First-principles data

At the rev-vdW-DF2 level, an ordered monolayer of the aminosilane C8H21NSi (O-H* + R-SiMe2(NMe2) → O-SiMe2R* + HNMe2, R = butyl) on (0001)-oriented α-Al₂O₃ with a hydroxylated surface (15.3 bridging OH sites/nm²) (coverage 2.04 molecules nm⁻², 2 per surface cell) (remark: this kind of calculation missed its lab check; such changes were mostly too negative) shows a change in work function on coating (the step in the vacuum level, with no band bending) of 0.33 eV.

According to rev-vdW-DF2, an ordered monolayer of the phosphonic acid C6H7O3P (R-PO(OH)2 → RPO3H* + ½ H2, R = phenyl) on bare Ta(110) surface (coverage 5.21 molecules nm⁻², 2 per surface cell) (remark: this kind of calculation missed its lab check; such changes were mostly too negative; a proton has passed between the heads, so the equation gives their average form) has a change in work function on coating of -2.89 eV.

According to optB88-vdW on rev-vdW-DF2 geometries, an ordered monolayer of the thiol C12H23F3S (R-SH → RS* + ½ H2, R = 12,12,12-trifluorododecyl) on bare Co(0001) surface (coverage 3.17 molecules nm⁻², 1 per surface cell) (remark: this kind of calculation missed its lab check; such changes were mostly too negative; noisy by about 0.05 eV) has a change in work function on coating of -0.93 eV.

At the BEEF-vdW on rev-vdW-DF2 geometries level, an ordered monolayer of the thiol C10H5F17S (R-SH → RS* + ½ H2, R = 1H,1H,2H,2H-perfluorodecyl) on bare Cu(100) surface (coverage 3.16 molecules nm⁻², 1 per surface cell) (remark: this kind of calculation missed its lab check; without the metal adatoms that real thiolates bind; such changes were mostly too negative) shows a change in work function on coating of 0.33 eV.

According to r2SCAN+rVV10 on rev-vdW-DF2 geometries, an ordered monolayer of the phosphonic acid C12H27O3P (R-PO(OH)2 → RPO3H* + H*, R = dodecyl, H* on a surface anion) on pristine m-HfO₂(001) (coverage 2.53 molecules nm⁻², 2 per surface cell) (remark: this kind of calculation missed its lab check; such changes were mostly too negative; protons moved, so the layer isn't quite the equation's product; includes a rearrangement of the surface) has a change in work function on coating (the step in the vacuum level, with no band bending) of -2.03 eV.

According to r2SCAN+rVV10 on rev-vdW-DF2 geometries, an ordered monolayer of the carboxylic acid C11H5F17O2 (R-COOH → RCOO* + H*, R = 1H,1H,2H,2H-perfluorodecyl, H* on a surface anion) on bare Cu₂O(111) surface (coverage 3.23 molecules nm⁻², 1 per surface cell) (remark: this kind of calculation missed its lab check; such changes were mostly too negative; a non-stoichiometric surface may be more stable; includes a rearrangement of the surface) has a change in work function on coating (the step in the vacuum level, with no band bending) of 0.51 eV.

According to optB88-vdW on rev-vdW-DF2 geometries, an ordered monolayer of the alkyne C8H6 (R-C≡CH → RCC* + ½ H2, R = phenyl) on bare Ru(0001) surface (coverage 4.54 molecules nm⁻², 2 per surface cell) (remark: this kind of calculation missed its lab check; such changes were mostly too negative; noisy by about 0.05 eV) has a change in work function on coating of -1.24 eV.

According to BEEF-vdW on rev-vdW-DF2 geometries, an ordered monolayer of the thiol C11H24OS (R-SH → RS* + ½ H2, R = 11-hydroxyundecyl) on bare TiN(100) surface (coverage 3.74 molecules nm⁻², 1 per surface cell) (remark: this kind of calculation missed its lab check; such changes were mostly too negative) has a change in work function on coating of 0.93 eV.

According to rev-vdW-DF2, an ordered monolayer of the thiol C12H26S (R-SH → RS* + H*, R = dodecyl, H* on a surface anion) on bare rutile SnO2(110) (2.33 molecules per nm², 1 per cell) (remark: this kind of calculation missed its lab check; sensitive to the slab's thickness; such changes were mostly too negative) has a change in work function on coating (the step in the vacuum level, with no band bending) of -1.16 eV.

At the r2SCAN+rVV10 on rev-vdW-DF2 geometries level, an ordered monolayer of the carboxylic acid C19H38O2 (R-COOH → RCOO* + ½ H2, R = octadecyl) on bare W(110) surface (coverage 4.04 molecules nm⁻², 2 per surface cell) (remark: this kind of calculation missed its lab check; such changes were mostly too negative) shows a change in work function on coating of -2.18 eV.

At the optB88-vdW on rev-vdW-DF2 geometries level, an ordered monolayer of the thiol C12H10S (R-SH → RS* + ½ H2, R = biphenyl-4-yl) on bare Au(111) (3.43 molecules per nm², 1 per cell) (remark: this kind of calculation missed its lab check; without the metal adatoms that real thiolates bind; such changes were mostly too negative; noisy by about 0.05 eV; without the herringbone reconstruction) shows a change in work function on coating of -1.17 eV.

At the optB88-vdW on rev-vdW-DF2 geometries level, an ordered monolayer of the carboxylic acid C12H24O2 (R-COOH → RCOO* + ½ H2, R = undecyl) on bare Mo(110) surface (coverage 4.09 molecules nm⁻², 2 per surface cell) (remark: this kind of calculation missed its lab check; such changes were mostly too negative; noisy by about 0.05 eV; a carboxylate has bent over, and binds through its carbon too) shows a change in work function on coating of -0.69 eV.